Computed values

According to r2SCAN+rVV10, triclinic C$_{12}$H$_{9}$ClN$_{2}$O (space group P$\bar{1}$) has a C 2p orbital occupancy per atom of 2.7, an occupied C 2p band centre relative to the VBM of -5.16 eV, a H 1s orbital occupancy per atom of 0.7, an occupied H 1s band centre relative to the VBM of -6.27 eV, an O 2p orbital occupancy per atom of 4.7 and an occupied O 2p band centre relative to the VBM of -3.18 eV.
According to DFT (r2SCAN), rhombohedral Ba$_{4}$Rh$_{3}$ZrO$_{12}$ (space group R$\bar{3}$m) has a Ba 5d partial density of states at the Fermi level per eV per Ba atom of 0.045, a Rh 4d partial density of states at the Fermi level per eV per Rh atom of 1.06, a Zr 4d partial density of states at the Fermi level per eV per Zr atom of 0.015 and an O 2p partial density of states at the Fermi level per eV per O atom of 0.28.
At the hybrid DFT (HSE06) level, monoclinic Ra$_{2}$LaMoO$_{6}$ (space group C2/m) shows a theoretical bandgap energy of 1.24 eV.
According to DFT (r2SCAN), tetragonal YCoRuB$_{2}$ (space group I$\bar{4}$m2) has a G-modulus of 85.8 GPa, a Young's modulus E of 212 GPa, a transverse contraction ratio of 0.24, a mass per unit volume of 6.84 g/cm3, a hydrostatic bulk modulus of 129 GPa and an elastic anisotropy index Aᵁ of 0.92.
At the r2SCAN+U level, CrTa2O6 (space group P21/c) shows an elastic constant C$_{44}$ of 83.8 GPa, an elastic constant C$_{55}$ of 83.6 GPa, an elastic constant C$_{66}$ of 136 GPa, an elastic constant C$_{15}$ of -13.1 GPa, an elastic constant C$_{25}$ of -5.6 GPa and an elastic constant C$_{35}$ of -24.3 GPa.
According to DFT (r2SCAN), rhombohedral Mg$_{5}$Bi (space group R32) has a N(E$_{F}$) with SOC of 0.52 per eV per atom.
According to DFT (r2SCAN), MnCoRuSn (space group F-43m) has a Mn 3d orbital occupancy per atom of 5.6, an occupied Mn 3d band center relative to the Fermi level of -2.88 eV, a Co 3d orbital occupancy per atom of 7.9, an occupied Co 3d band center relative to the Fermi level of -2.16 eV, a Ru 4d orbital occupancy per atom of 7.7 and an occupied Ru 4d band center relative to the Fermi level of -2.48 eV.
According to r2SCAN shifted to the HSE06 gap, monoclinic Cs$_{2}$SrV$_{2}$O$_{7}$ (space group C2/c) has a direct-transition absorption onset at α = 1 × 10⁴ cm⁻¹ of 5.26 eV, a theoretical absorption onset energy minus bandgap of 0.12 eV, a direct-transition absorption onset at α = 10 × 10⁴ cm⁻¹ of 5.36 eV, a coefficient of direct absorption for 589 nm light of 0.00 per μm and a limiting efficiency of a 0.5-micrometre-thick solar cell based on the direct absorption spectrum of 0.0 %.
According to DFT (r2SCAN), orthorhombic Mg$_{2}$Zn$_{5}$Ga$_{3}$ (space group Ibam) has a d$_{NN}$(Zn–Ga) of 2.42 angstrom and a d$_{NN}$(Mg–Zn) of 2.94 angstrom.
According to DFT (r2SCAN), Nb6GaAl (space group Pm-3) has an imaginary part of the interband dielectric function at 3 eV of 23 and an imaginary part of the interband dielectric function at 5 eV of 10.
At the DFT (r2SCAN) level, orthorhombic YCo$_{2}$Ga$_{3}$ (space group Cmcm) shows a maximum spin moment within an atomic sphere of 0.88 Bohr magnetons.
At the r2SCAN+rVV10 level, Rb3Bi5Cu2S10 (space group Pnnm) shows an n-type DOS effective mass of 2.4 m_e, a N$_{c}$ at 300 K of 9.2e+19 per cm³, a CB1–CB2 separation of 0.00 eV, a hole effective mass m$_{h}$* of 1.3 m_e, a valence-band density-of-states effective mass of 6.0 m_e and a N$_{v}$ at 300 K of 3.7e+20 per cm³.
According to r2SCAN+rVV10, tetragonal Rb$_{3}$Mg$_{2}$I$_{2}$Br$_{5}$ (space group I4/mmm) has an n-type DOS effective mass of 0.49 m_e, a N$_{c}$ at 300 K of 8.5e+18 per cm³, a CB1–CB2 separation of 0.90 eV, a hole effective mass m$_{h}$* of 2.5 m_e, a valence-band density-of-states effective mass of 3.9 m_e and a N$_{v}$ at 300 K of 1.9e+20 per cm³.
At the DFT (r2SCAN) level, tetragonal CsMnSb (space group P4/nmm) shows an average spin moment per Mn atom including induced moments of 4.75 Bohr magnetons.
At the DFT (r2SCAN) level, LaMgIn2 (space group Fm-3m) shows a real part of the dielectric constant at a wavelength of 633 nm of -10 and an imaginary permittivity ε″ at 633 nm of 17.
According to r2SCAN+rVV10, monoclinic SnSiS$_{3}$ (space group P2$_{1}$/c) has a m$_{e}$* along b of 0.51 m_e, a conduction-band effective mass at 13° from [101] of 0.88 m_e and a conduction-band effective mass at 8° from [10$\bar{1}$] of 2.5 m_e.
At the DFT (r2SCAN) level, monoclinic Ta$_{4}$Nb$_{2}$C$_{3}$P$_{3}$ (space group C2/c) shows a mean Ta Bader volume of 12.0 Å^3, a mean Nb Bader volume of 12.1 Å^3, a mean C Bader volume of 11.7 Å^3 and a mean P Bader volume of 18.4 Å^3.
According to r2SCAN+rVV10, cubic Fr$_{2}$RbInI$_{6}$ (space group Fm$\bar{3}$m) has a position of the highest-frequency peak in the iodine NQR spectrum of 177 MHz.
According to DFT (r2SCAN), hexagonal Sc$_{4}$SiC$_{2}$Sb (space group P$\bar{6}$m2) has a mean Sc Bader volume of 10.5 Å^3, a mean Si Bader volume of 28.1 Å^3, a mean C Bader volume of 17.9 Å^3 and a mean Sb Bader volume of 31.8 Å^3.
At the DFT (r2SCAN) level, Y5Sc (space group Amm2) (remark: metallic, and in good metals electrons carry most of the heat) shows a Pugh's ratio B/G of 1.50, a v$_{l}$ of 4.38 km/s, a shear wave velocity of 2.60 km/s, a mean sound velocity v$_{m}$ of 2.88 km/s, a T$_{D}$ of 269 K and a minimum lattice thermal conductivity of 0.53 W m-1 K-1.
According to hybrid DFT (HSE06), rhombohedral KBe$_{2}$MoF$_{8}$ (space group R$\bar{3}$) has a theoretical direct gap E$_{g}$^dir of 5.35 eV.
At the DFT (r2SCAN) level, tetragonal Mn$_{2}$FePd$_{5}$ (space group I4/mmm) shows a real part of the dielectric constant at a wavelength of 633 nm of -0.80 and an imaginary permittivity ε″ at 633 nm of 31.
According to DFT (r2SCAN), orthorhombic SrCuIn$_{2}$ (space group Cmcm) has a G-modulus of 26.5 GPa, a Young's modulus E of 66.8 GPa, a transverse contraction ratio of 0.26, a mass per unit volume of 6.42 g/cm3, a hydrostatic bulk modulus of 44.1 GPa and an elastic anisotropy index Aᵁ of 0.79.
According to DFT (r2SCAN), orthorhombic DyRhGe (space group Pnma) has a mean Dy Bader volume of 16.1 Å^3, a mean Rh Bader volume of 20.9 Å^3 and a mean Ge Bader volume of 18.7 Å^3.